First-principles data

With HSE06, we obtain for a complex of a fluorine dopant on a carbon site and an interstitial fluorine atom in 4H-silicon carbide [P6_3mc] (global-minimum configuration found for each charge state) (remark: not checked against measurements) a transition level above valence band (+1/0) of 2.63 eV, a pressure coefficient of the transition level's height above the valence band (+1/0) of 5 meV/GPa and a pressure coefficient of the transition level's depth below the conduction band (+1/0) of -3 meV/GPa. Calculations on the reaction SiH3Me → SiH2Me* + H* (SiH3Me = methylsilane) on p(2×2) asymmetric-dimer structure of clean Si0.5Ge0.5(100) (1.22 nm² of surface per supercell) with r2SCAN+rVV10 (remark: not checked against measurements; one random arrangement of the alloy) yield a reaction energy (from the separated reactants to the adsorbed products) of -1.97 eV. Calculations on a B atom (in BCl2; bonded to 2 Cl, and to F of the surface) of reacted BCl3 (split into BCl2F (with F from the slab, with no bond to the surface) and Cl (on Si)) on Si(100)-(2×1) with two F atoms per dimer, one at each end (θ = 0.85 nm⁻²) with PBEsol ΔSCF on r2SCAN+rVV10 geometries (remark: not checked against measurements; other products may be lower; less sure, as electrons probably drifted into a level that the hole pulls down) yield a core-level B 1s binding-energy shift (relative to B bonded to 3 Cl in gaseous BCl3) of -0.17 eV. With r²SCAN, we obtain for an O atom (of a hydroxyl; neighbours Ga at 1.87 Å (which has 4 O), In at 2.15 Å (4 O); H at 1.007 Å; 1.01 Å from the defect) at an O vacancy holding two H (charge +2; as one H on metal and a hydroxyl; the missing O was bonded to 1 In, 1 Ga and 2 Zn; nearest metals In at 1.8 Å, Zn at 2.0 Å, Zn at 2.2 Å, Ga at 2.4 Å and Zn at 3.6 Å) in amorphous In-Ga-Zn oxide (In:Ga:Zn = 2:1:1) (remark: not checked against measurements; a learned potential made the glass; without the cell's charged background, about 0.2 eV higher per unit of positive charge; with the core hole its sign may differ) an initial-state O 1s binding-energy shift (relative to its element's mean in the defect-free film) of 1.31 eV and an initial-state O 1s binding-energy shift (relative to the same atom without the defect) of 1.22 eV. Calculations on the gas-phase transition state leading from HF + Si(NH2)(OSiH3)3 to NH3 + SiF(OSiH3)3 (singlet path; second reactant: a molecular model of an amino group on oxide; surface modeled: silicon oxynitride) with ωB97X-D3(BJ) yield a magnitude of the imaginary frequency of 220 cm-1 and a total Hirshfeld charge on the first reactant's atoms of -0.15 e. Calculations on the isolated neutral Sn–Ta diatomic system (state: lowest found, energy reference: free atoms) with scalar-relativistic r2SCAN (remark: not checked against measurements; lacks spin-orbit coupling, which matters here) yield an interaction energy (1.1 Å apart) of 179.8 eV, an interaction energy (1.2 Å apart) of 117.9 eV, an interaction energy (1.3 Å apart) of 77.42 eV, an interaction energy (1.4 Å apart) of 50.82 eV, an interaction energy (1.5 Å apart) of 33.29 eV and an interaction energy (1.6 Å apart) of 21.68 eV. With rev-vdW-DF2, we obtain for the reaction N2* → 2 N* on Si-terminated CoSi2(111) precovered with 16.1 Si per nm² (slab area 1.12 × 10⁻¹⁴ cm² per cell) (remark: this method missed its lab check on clean surfaces' barriers; the surface itself rearranges; the products may have a lower form, or attract) a reverse activation barrier from the separately adsorbed products of 1.23 eV. With HSE06, we obtain for La4MgIr [F-43m] (at the r2SCAN equilibrium geometry) a mean Fermi velocity of 2.23 ×10⁵ m/s. Calculations on a complex of an aluminum dopant on a zinc site and a vacant zinc site in wurtzite zinc(II) oxide [P6_3mc] (charge -1, atom: O with 3 Zn at 1.88 to 1.89 Å, 2.2 Å from the defect) with HSE06 ΔSCF on r2SCAN geometries (remark: such values missed their lab check) yield a core-level O 1s binding-energy shift (relative to the perfect crystal) of -1.58 eV. Calculations on a C atom (bonded to H and 2 C; one of 5 alike) of intact adsorbed aniline on amorphous Al2O3 surface with OH at an areal density of 7.2 nm⁻² (θ = 0.90 nm⁻²) with PBEsol ΔSCF on r2SCAN+rVV10 geometries (remark: not checked against measurements; one small patch, and a learned potential made the glass; the surface is metastable, as it has a lower form) yield a core-level C 1s binding-energy shift (relative to C bonded to H and 2 C in gaseous aniline, 1.39 and 1.40 Å from its heavy neighbours) of 0.25 eV. With GGA-PBEsol, we obtain for baddeleyite-type (P21/c) HfO2 with 3.12% of O sites left empty and no charge compensation of the vacancies (lattice-matched to the (111) plane of the polar phase at -2% biaxial strain, in its own lowest-energy orientation, Hf32O62 supercell) (remark: not checked against measurements; the monoclinic phase is strongly distorted) an energy relative to the polar Pca21 film of 4.8 meV per formula unit. With r²SCAN, we obtain for dual cation-doped m-HfO2 (P21/c) with Y on 6.25% and Ti on 3.12% of cation sites and charge-compensating vacancies on 1.56% of O sites (zero external stress, random alloy modelled by one Hf29Y2TiO63 SQS) a mean static permittivity (at fixed strain) of 17.8, a lowest principal static permittivity (at fixed strain) of 15.3, a middle principal static permittivity (at fixed strain) of 18.2 and a highest principal static permittivity (at fixed strain) of 19.8. Calculations on an O atom (bonded to 2 Ga and 1 Zn at 1.86 to 1.98 Å) (the higher in coupling of 2 such) in amorphous phase of In-Ga-Zn-O with 1:3:2 cation stoichiometry (melt-quench model no. 4, without defects) with LAK on r2SCAN geometries (remark: such values missed their lab check; a learned potential made the glass) yield a quadrupole coupling C_Q of ¹⁷O of 5.89 MHz. With ωB97M-V//ωB97X-D3(BJ), we obtain for gaseous LaI2(OH) (name: hydroxodiiodolanthanum) a I 5p share of the orbital emptied by vertical ionization of 96 % and a root-mean-square radius of the orbital emptied by vertical ionization of 2.2 Å. With r2SCAN+rVV10, we obtain for the reaction Ge (adatom) + Ga (top layer) → Ge (top layer) + Ga (adatom) (an adatom's exchange into the top layer) on clean (10-10)-oriented GaN surface (slab model with a 1.32 nm² lateral cell) a zero-point correction to the activation barrier of -0.02 eV and a zero-point correction to the reaction energy of 0.00 eV. With ωB97M-V//ωB97X-D3(BJ), we obtain for TaF5 + SiH(CH3)3 → TaHF4 + SiF(CH3)3 (gas-phase ligand exchange) (remark: not checked against measurements) an activation enthalpy at 298 K (from separated reactants, singlet path) of 40.8 kJ/mol.